- hexagonal Laves phase MgCo<sub>2</sub>: GGA-PBEsol plasma energy (carriers by spin, majority) 3.1 eV, states at Fermi level (carriers by spin, majority) 0.26 per eV per atom, electron phonon coupling lambda (carriers by spin, majority) 0.15, transport electron phonon coupling (carriers by spin, majority) 0.17, plasma energy (carriers by spin, minority) 2.7 eV, states at Fermi level (carriers by spin, minority) 0.92 per eV per atom